Simulation summary

Q: What does DFT (r2SCAN) give for interstitial Ag in In2(CN2)3 (P63/mcm) (remark: may include the filling of a band)?
A: The single-atom silver binding energy in the host is -0.29 eV.

Q: What does DFT (r2SCAN) give for GaAg$_{2}$Te$_{3}$ (#44)?
A: The magnetic moment per atom is 0.00 μB per atom.